Computed values

ordered WSe₀.₂₅Te₁.₇₅ (space group Pm, #6), +2.4% uniaxial strain along [100], other dimensions held | r2SCAN+rVV10 | mean distance to the nearest neighbour 2.686 Å | shortest distance from Te to its first shell of neighbours 2.722 Å | longest distance from Te to its first shell of neighbours 2.764 Å
WS₃ (space group Pm-3m, #221), +1% uniaxial strain along [111], other dimensions held | r2SCAN meta-GGA | mean distance to the nearest neighbour 2.341 Å | shortest distance from S to its first shell of neighbours 2.341 Å | longest distance from S to its first shell of neighbours 2.341 Å
NiAu (space group R-3m), on the lattice of PtAu | GGA-PBEsol | mean distance to the nearest neighbour 2.808 Å | mean distance from the Ni site to its 12 nearest neighbours 2.824 Å
Al₂HgAgO₄ (space group P-6m2, #187), on the lattice of AgAuAl2O4 | r2SCAN meta-GGA | mean distance to the nearest neighbour 1.962 Å | mean distance from the Hg site to its 2 nearest neighbours 2.270 Å
SnFeRuZr (space group F-43m, #216), on the lattice of ZrRuFeGe | r2SCAN meta-GGA | mean distance to the nearest neighbour 2.654 Å | mean distance from the Sn site to its 8 nearest neighbours 2.654 Å
CaSr2PdO5 (space group Immm), on the lattice of BaSr2PdO5 | r2SCAN meta-GGA | mean distance to the nearest neighbour 2.217 Å | mean distance from the Ca site to its 10 nearest neighbours 2.901 Å
Ca₂CdAsBi (space group Cmc2₁, #36), on the lattice of Ca2CdSbBi | HSE06 hybrid DFT | mean distance to the nearest neighbour 2.993 Å | mean distance from the As site to its 8 nearest neighbours 3.128 Å
CdNi₃ (space group I4/mmm, #139), on the lattice of Ni3Zn | GGA-PBEsol | mean distance to the nearest neighbour 2.481 Å | mean distance from the Cd site to its 12 nearest neighbours 2.489 Å
RuTiSi (space group Pnma, #62), +2% uniaxial strain along [010], other dimensions held | r2SCAN meta-GGA | mean distance to the nearest neighbour 2.505 Å | shortest distance from Ru to its first shell of neighbours 2.400 Å | longest distance from Ru to its first shell of neighbours 2.429 Å
LuSiNO₂ (space group Imma, #74), on the lattice of LuTiNO2 | r2SCAN meta-GGA | mean distance to the nearest neighbour 2.023 Å | mean distance from the Si site to its 6 nearest neighbours 1.954 Å
ScAgSeS (space group R3m, #160), on the lattice of AgInSeS | HSE06 hybrid DFT | mean distance to the nearest neighbour 2.703 Å | mean distance from the Sc site to its 6 nearest neighbours 2.673 Å
FeAlSi2 (space group Cmcm), +4.5% uniaxial strain along [001], other dimensions held | r2SCAN meta-GGA | mean distance to the nearest neighbour 2.377 Å | shortest distance from Al to its first shell of neighbours 2.362 Å | longest distance from Al to its first shell of neighbours 2.897 Å